Calculated properties

We ran r²SCAN50 on BaHfO6Ti2 (space group No. 31) and found that its calculated energy separation between the highest filled and lowest empty states is 6.691 eV and its maximum local spin moment is 0.774 μ_B.
We ran r²SCAN0 on Mo2S3Te5W2 (space group No. 156) and found that its calculated energy separation between the highest filled and lowest empty states is 0.188 eV.